crystal & space group & case & functional & average outward displacement of the defect's nearest neighbors [Å] & maximum change in position of a host atom [Å] \\
\hline
monoclinic Sn$_{3}$Ge$_{4}$Si$_{5}$ & Pm & neutral point defect $\mathrm{V_{Si}}$ (site 4 of 5), 24-atom host supercell & r²SCAN & -0.154 & 0.267 \\
trigonal Ga$_{2}$NiPd$_{3}$La$_{2}$ & P3m1 & neutral point defect $\mathrm{Ga_{Pd}}$ (site 1 of 3), 32-atom host supercell & r²SCAN & 0.009 & 0.079 \\
triclinic Sc$_{5}$SiTe$_{5}$ & P-1 & neutral point defect $\mathrm{Sc_{Te}}$ (site 1 of 3), 33-atom host supercell & r²SCAN & -0.002 & 0.093 \\
tetragonal Zn$_{2}$Pd$_{3}$Ti & P4/mmm & neutral point defect $\mathrm{V_{Ti}}$, 24-atom host supercell & r²SCAN & -0.054 & 0.097 \\
HfCo2Ga & Fm-3m & neutral Hf-on-Ga antisite, 32-atom cell & r²SCAN & -0.004 & 0.065 \\
tetragonal Cu$_{5}$Sc$_{4}$Mg & P4/mmm & neutral point defect $\mathrm{V_{Sc}}$ (site 1 of 2), 40-atom host supercell & r²SCAN & -0.076 & 0.580 \\
monoclinic ordered Sc$_{0.375}$In$_{0.375}$Ga$_{0.25}$N & Cm & neutral point defect $\mathrm{Ga_{In}}$ (site 3 of 3), 48-atom host supercell & r²SCAN & -0.091 & 0.123 \\
trigonal TiTa$_{2}$Si$_{3}$C$_{6}$ & P3m1 & neutral point defect $\mathrm{Ti_{Ta}}$ (site 1 of 2), 36-atom host supercell & r²SCAN & -0.021 & 0.035 \\
GaAl3N2As2 & P3m1 & neutral As vacancy (next to 4 Al), 32-atom cell & r²SCAN & -0.051 & 0.441 \\
trigonal Sn$_{8}$Cu$_{5}$Au$_{3}$ & P-3m1 & neutral point defect $\mathrm{Au_{Sn}}$ (site 4 of 4), 48-atom host supercell & r²SCAN & -0.006 & 0.086 \\
Hf3Ta2S3Se7 & P3m1 & neutral Ta vacancy (site 2 of 2), 45-atom cell & r2SCAN+D3(BJ) & 0.199 & 0.442 \\
monoclinic CaK$_{3}$HP$_{2}$O$_{8}$ & C2/m & neutral point defect $\mathrm{V_{O}}$ (3-fold site), 30-atom host supercell & HSE06 & 0.176 & 0.213 \\
Ba2PdSe & R-3m & neutral Pd vacancy, 28-atom cell & PBEsol & 0.117 & 0.123 \\
monoclinic ordered Mg$_{0.5}$Zn$_{0.5}$Ga$_{2}$O$_{4}$ & C2/m & neutral point defect $\mathrm{V_{O}}$ (next to 3 Ga and 1 Mg), 28-atom host supercell & r²SCAN & -0.036 & 0.214 \\
orthorhombic ordered K$_{0.2}$Na$_{0.8}$I & Immm & neutral point defect $\mathrm{K_{Na}}$ (site 1 of 2), 30-atom host supercell & HSE06 & 0.151 & 0.167 \\
PdNi3In6 & P3m1 & neutral In vacancy (site 4 of 6), 30-atom cell & r²SCAN & -0.094 & 0.314 \\
Cs2Ag2HfSe4 & C222 & neutral Hf vacancy, 36-atom cell & r²SCAN & -0.279 & 1.107 \\
MgZn7O8 & Cm & neutral Zn vacancy (site 1 of 5), 32-atom cell & r²SCAN & 0.199 & 0.213 \\
La2RhSi3 & P6/mmm & neutral La-on-Rh antisite, 24-atom cell & r²SCAN & 0.120 & 0.322 \\
rhombohedral CoCr$_{3}$Nb$_{2}$ & R-3m & neutral point defect $\mathrm{Cr_{Co}}$, 24-atom host supercell & PBEsol & 0.008 & 0.014 \\
Ta2VO6 & P-31m & neutral O vacancy, 27-atom cell & r²SCAN & 0.006 & 0.093 \\
tetragonal Ni$_{2}$PtMn & P4/mmm & neutral point defect $\mathrm{Mn_{Pt}}$, 32-atom host supercell & r²SCAN & -0.013 & 0.040 \\
tetragonal Ag$_{2}$Ti$_{3}$ & I4/mmm & neutral point defect $\mathrm{V_{Ti}}$ (next to 8 Ti), 25-atom host supercell & r²SCAN & -0.249 & 0.259 \\
tetragonal Pt$_{2}$Co$_{5}$Rh & I4/mmm & neutral point defect $\mathrm{Rh_{Co}}$ (next to 6 Co, 4 Pt and 2 Rh), 32-atom host supercell & r²SCAN & 0.026 & 0.049 \\
trigonal IrK$_{2}$F$_{6}$ & P-3m1 & neutral point defect $\mathrm{V_{F}}$, 27-atom host supercell & r²SCAN & -0.009 & 0.407 \\
rhombohedral AlGa$_{3}$Ni$_{3}$Pd & R3 & neutral point defect $\mathrm{V_{Al}}$, 32-atom host supercell & r²SCAN & -0.017 & 0.108 \\
orthorhombic Sn$_{2}$BaTe$_{3}$ & Pmc2$_{1}$ & neutral point defect $\mathrm{Sn_{Te}}$ (next to 2 Ba and 4 Sn), 24-atom host supercell & r²SCAN & -0.070 & 0.280 \\
orthorhombic Cu$_{2}$Te & Cmcm & neutral point defect $\mathrm{V_{Cu}}$ (11-fold site), 36-atom host supercell & r2SCAN+D3(BJ) & -0.067 & 0.447 \\
tetragonal In$_{3}$Sc$_{2}$YN$_{6}$ & P4/mmm & neutral point defect $\mathrm{V_{In}}$ (site 1 of 2), 48-atom host supercell & r²SCAN & 0.145 & 0.147 \\
trigonal VNbCSn & P-3m1 & neutral point defect $\mathrm{Va_{C}}$ (next to 6 V), 32-atom host supercell & r²SCAN & -0.056 & 0.057 \\
cubic CdSrCs$_{2}$Cl$_{6}$ & Fm-3m & neutral point defect $\mathrm{V_{Sr}}$, 40-atom host supercell & r²SCAN & 0.092 & 0.124 \\
tetragonal PdRh$_{3}$Y$_{4}$ & P4/mmm & neutral point defect $\mathrm{V_{Rh}}$ (site 1 of 3), 32-atom host supercell & r²SCAN & -0.004 & 0.014 \\